First-principles data

## monoclinic ZrO2 (P21/c), Ca on Zr's site next to Ti on Zr's site, charge -2, atom: Ca with 7 O at 2.22 to 2.43 Å, part of the defect
r²SCAN ΔSCF results
remark: such values missed their lab check, which had only other elements
Ca 2p core-level binding energy shift relative to substitutional Ca on the Zr site in charge state -2: 0.26 eV
Ca 2p initial-state CLS vs. Ca_Zr (q = -2): 0.27 eV
final-state relaxation contribution to the Ca 2p BE shift (reference: Ca on the Zr sublattice at charge -2): -0.01 eV